Calculated properties

With DFT-PBEsol, we obtain for a Cr_{Al} center in face-centered cubic Al (remark: it may have changed its form; this method missed its lab check) a formation energy relative to the unstrained crystal at -2% biaxial strain in the (111) plane of -110 meV.

With DFT-PBEsol, we obtain for a Fe_{Ir} center in face-centered cubic Ir (remark: it may have changed its form; this method missed its lab check) a formation energy relative to the unstrained crystal at -2% biaxial strain in the (111) plane of -230 meV.